Calculated properties

At the DFT (PBEsol) level, HfTi3Cu2 (P4mm, no. 99) shows a lowest optical-branch frequency at the BZ center (negative for an imaginary mode) of 88.30 cm⁻¹.

According to BEEF-vdW, a neutral N-site vacancy (site 5 of 5) in Ga3Al3N5P (Pm, no. 6) (24-site supercell, all Δμ = 0 relative to the elemental phases) has a formation energy E_f of 3.7 eV.

At the HSE06 hybrid DFT level, a neutral Cl-site vacancy in cubic perovskite RbMgCl3 (supercell size: 40 atoms) shows a calculated widest gap in the density of states around E_F of 4.237 eV, a calculated energy gap between occupied and unoccupied states of 0.830 eV, a net spin magnetization integrated over the cell of 1 Bohr magnetons and a largest local magnetic moment (spin contribution) of 0.063 Bohr magnetons.

At the rev-vdW-DF2 level, a neutral Ba vacancy (next to 10 Ba and 2 Ca) in Ba7Ca (Fm-3m) (32-atom cell) shows a DOS near E_F (about ±0.4 eV) of 1.589 states/eV per atom.

According to MS-PBEl, ZrAu (P4/nmm, no. 129) (remark: doubtful: it includes the strain energy of another functional's geometry) has a formation energy per atom of -0.6 eV atom⁻¹.

According to DFT (PBEsol), CoNi4Cu3 (P3m1, no. 156) has a formation energy per atom of 0.0 eV atom⁻¹.

At the LAK level, La4PdPSeS (P2/m) (remark: doubtful: it includes the strain energy of another functional's geometry) shows a formation energy per atom of -1.8 eV atom⁻¹.

At the BEEF-vdW level, Hf2V3Co (R-3m) (remark: doubtful: the average over energy may be far from the value at the Fermi level itself, and can even change the other way) shows a DOS near E_F (about ±0.4 eV) of 1.064 states/eV per atom.

According to BEEF-vdW, SrCaAg2 (Pmma, no. 51) has a DOS near E_F (about ±0.4 eV) of 0.576 states/eV per atom.

According to r2SCAN meta-GGA, a substitutional Pd impurity at the In site in 2H-InAs (with 12.5% palladium) has a length of lattice vector a of 4.267 Å, a c lattice constant of 7.027 Å, a ⟨d⟩ from the doped site to its 4 NNs of 2.452 Å and an atomic volume change ΔΩ/Ω_0 of -2.917 %.

At the DFT (PBEsol) level, a neutral Fe-site vacancy (site 1 of 3) in Fe5Co6Ge (Immm, no. 71) (24-site supercell, all Δμ = 0 relative to the elemental phases) shows a formation energy E_f of 1.5 eV.

According to r2SCAN meta-GGA, the (11-20) surface of Co2MoSi3 (R3m) (5.7 Å film) (remark: doubtful: it includes the strain energy of another functional's geometry) has a surface energy σ of 2.3 J m⁻².

At the r2SCAN meta-GGA level, a neutral Ca-on-Au antisite defect in CaAu2Ge2 (I4/mmm, no. 139) (supercell size: 25 atoms) shows a DOS near E_F (about ±0.4 eV) of 0.284 states/eV per atom.

At the revTPSS level, a neutral C-site vacancy in CrMn2C (Cmcm, no. 63) (24-site supercell, all Δμ = 0 relative to the elemental phases) (remark: doubtful: it includes the strain energy of another functional's geometry) shows a formation energy E_f of 1.1 eV.

According to DFT (PBEsol), a substitutional Li impurity at the Ru site in B2 RuSi (1 of 16 replaced) has a ΔE_sub of 1.8 eV.

At the PBEsol+DMFT level, a neutral Fe-site vacancy (next to 3 Fe and 7 Ga) in ZrFe5Ga7 (Cm, no. 8) (supercell size: 26 atoms) shows a max. long-lived d moment (PM state) of 1.779 Bohr magnetons and a largest instantaneous d-shell magnetic moment of 2.318 Bohr magnetons.